silicon monophosphide (SiP) (P-3c1)
functional: r2SCAN+rVV10
net magnetization: 0.00 μB per atom

Cu<sub>3</sub>Ag<sub>3</sub>Sn<sub>3</sub>GeSi<sub>6</sub>P<sub>12</sub> (R3m)
functional: HSE06
formation energy: -0.16 eV atom⁻¹

BiMgSiBO6 (P21/c)
functional: HSE06
calculated smallest direct gap: 4.81 eV
theoretical density: 5.84 g/cm³
energy above the convex hull of competing phases: 77 meV per atom

HfZnGa2 (I4/mmm), (114) surface
functional: PBEsol
surface energy per unit area: 1.42 J/m²

SrTh2GeNb2O12 (C2/c), temperature: 600
functional: r2SCAN
four-phonon contribution to the total scattering rate of heat-carrying phonons at 600 K (BTE, r2SCAN): 19.7 %
phonon mean free path at 50% cumulative lattice thermal conductivity at 600 K (BTE, r2SCAN): 6.7 nm

MoTcSi (P-62m)
functional: r2SCAN
theoretical density: 8.79 g/cm³
energy above the convex hull of competing phases: 88 meV per atom
cohesion energy: 5.84 eV atom⁻¹
DOS(E<sub>F</sub>): 0.68 per eV per atom

Al2Si5As2 (P3m1)
functional: r2SCAN
net magnetization: 0.00 μB per atom

Cu<sub>3</sub>In (I4/mmm)
functional: LDA
net magnetization: 0.00 μB per atom

PtSnO<sub>4</sub> (Cmmm)
functional: HSE06
calculated E<sub>g</sub>: 1.44 eV

Cs<sub>4</sub>Pb<sub>3</sub>Ge (P-43n)
functional: r2SCAN+rVV10
formation energy: -0.38 eV atom⁻¹

PaSi<sub>3</sub> (Pm-3m), (211) facet
functional: PBEsol
WF: 3.60 eV

Mg2AgBi2 (C2/m)
functional: r2SCAN+rVV10
bulk modulus K: 40 GPa